1. the hcp Ru(0001) / Zr-terminated CuAl2-type Zr2Si(110) junction, listed from the bottom up, matched at 4:1 surface cells, strained by up to 1%, each crystal's close-packed rows turned from the last one's by 27°: r²SCAN (remark: an idealized interface; the two crystals' first layers interlock) interlayer spacing (between the lower Ru and the upper Zr2Si) 0.40 Å